{"formula": "SnMo2Te6", "sg": "P-3m1", "xc": "LDA", "remark": "doubtful: the average over energy may be far from the value at the Fermi level itself, and can even change the other way", "electronic density of states near the Fermi level (within about 0.2 eV) [states/eV per atom]": 0.615}
{"formula": "Al2GaInSb4", "sg": "P-4m2", "case": "uniaxial strain ∥ [110]: -2%", "xc": "PBE", "calculated minimum vertical band gap [eV]": 0.241}
{"formula": "SnAl", "sg": "P3m1", "xc": "WC+SOC", "electronic density of states near the Fermi level (within about 0.2 eV) [states/eV per atom]": 0.506}
{"formula": "Pb2F2ClBr", "sg": "P4mm", "case": "-3% uniaxial strain along [100]", "xc": "r2SCAN", "average high-frequency dielectric constant": 4.402, "long-wavelength index of refraction (isotropic average)": 2.098}